First-principles data

Calculations on a (311) slab of Hf₃Zn₃N in Fd3̄m with r²SCAN yield a surface energy per unit area of 2.06 J/m^2. With r²SCAN, we obtain for a (101̄1) slab of Ba₉Sc₂Si₆O₂₄ in R3̄ a surface energy per unit area of 0.97 J/m^2. With r²SCAN, we obtain for the (100) surface of Ti8MnCu3 in P4/mmm a surface energy per unit area of 2.18 J/m^2. With r2SCAN+rVV10, we obtain for a (101̄0) slab of Bi₃OTe₃ in P6₃/m a surface energy per unit area of 0.41 J/m^2. Calculations on a (11̄0) slab of Zn₁₅PbGe₁₆As₈P₂₄ in P1 with r²SCAN (remark: may be polar) yield a surface energy per unit area of 0.76 J/m^2. With r²SCAN, we obtain for a (010) slab of HgAu₂GeSeS₃ in Cm a surface energy per unit area of 0.12 J/m^2. Calculations on a (151) slab of Ti₂Ga₅ in Cmcm with r²SCAN yield a surface energy per unit area of 1.41 J/m^2. Calculations on the (30-31) surface of Ti6GaSn in P-6m2 with GGA-PBEsol yield a surface energy per unit area of 1.96 J/m^2. With r²SCAN, we obtain for a (111) slab of BaSr₄U₃O₁₄ in Cmce (remark: may be polar) a surface energy per unit area of 1.11 J/m^2. Calculations on the (1-10) surface of Ba24CrZr5O36 in P-1 with r²SCAN yield a surface energy per unit area of 0.61 J/m^2. Calculations on a (310) slab of Ti₅CoSb₂ in I4/mcm with r²SCAN yield a surface energy per unit area of 1.40 J/m^2. With r²SCAN, we obtain for a (112̄4) slab of barium fluoride in P6₃/mmc a surface energy per unit area of 0.39 J/m^2. Experimentally, BaF2 (Fm-3m) has a surface energy of 0.28 J/m² (experimental). Calculations on a (021) slab of Mn₂FeCoP₂ in Pmc2₁ with r²SCAN yield a surface energy per unit area of 1.87 J/m^2. With r²SCAN, we obtain for a (101) slab of La₃Co₄Si₄ in Immm a surface energy per unit area of 1.34 J/m^2. Calculations on the (021) surface of Li9SrPd3 in C2/m with r2SCAN+rVV10 yield a surface energy per unit area of 0.66 J/m^2. Calculations on the (121) surface of ZrNiIr in Imma (no spin) with r²SCAN yield a surface energy per unit area of 2.28 J/m^2.